Calculated properties

| formula | space group | method | result |
|---|---|---|---|
| tetragonal Ge2Mg2Sr | I4/mmm, No. 139 | DFT (r2SCAN) | mean Bader charge (Sr) 1.38 e; mean Bader charge (Mg) 1.49 e; mean Bader charge (Ge) -2.19 e |
| tetragonal AsLaPt3 | P4/nmm, No. 129 | DFT (r2SCAN) | quadrupole coupling size (As) 17.0 MHz; highest NQR line (As) 8.52 MHz |
| La2Pd4AgGa3 | P-4m2 | DFT (r2SCAN) | electrons per atom (filled shells, Ag 4d) 9.8; band centre from the Fermi level (filled shells, Ag 4d) -5.03 eV; electrons per atom (filled shells, Ga 4s) 1.2; band centre from the Fermi level (filled shells, Ga 4s) -6.56 eV; electrons per atom (filled shells, Ga 4p) 2.1; band centre from the Fermi level (filled shells, Ga 4p) -2.68 eV |
| cubic Rh2TiZn | Fm-3m, No. 225 | DFT (r2SCAN) | colour CIELAB (L*) 73; colour CIELAB (a*) 9; colour CIELAB (b*) -11; colour CIELAB (C*) 15 |